Computed values

| Crystal | Symmetry | System | Functional | Result |
|---|---|---|---|---|
| V₂Ag₆C | P3̄m1, trigonal | (0001) surface plane, sites: 1 | RPA, on RPBE's structures | adsorption energy of O in the RPA 2.08 eV |
| BeSnAs₂ | Pna2₁, orthorhombic | - | DFT-r2SCAN | static permittivity that screens a point charge 12.9 |
| Mn₂SnO₆ | P4₂/mnm, tetragonal | - | DFT-r2SCAN | bulk modulus 233 GPa |
| ScFe | Pm3̄m, cubic | - | DFT-r2SCAN | largest atomic moment 2.68 μB; magnetisation 0.51 T; size of the spin polarisation at Fermi level 64 %; lead of parallel spins over the best other order 19 meV per magnetic atom |
| K2AgSb | Cmcm | - | DFT-HSE06 | theoretical least direct gap 1.95 eV |
| Ti₂Al₅Ge | P4̄m2, tetragonal | - | DFT-r2SCAN | bulk modulus 117 GPa |
| CuScO3 | Pnma | neutral O vacancy, O-rich | DFT-r2SCAN | formation energy 1.5 eV |
| Pd₄Ag₃Hg | Cmcm, orthorhombic | (001) surface plane, sites: 1 | RPA, on RPBE's structures | adsorption energy of O in the RPA 1.36 eV; adsorption energy of OH in the RPA 0.58 eV; adsorption energy of O less that of OH in the RPA 0.78 eV |